HfCuSn in P63mc by PBEsol + spin-orbit coupling => phonon-limited resistivity at 300 K 36.0 μΩ cm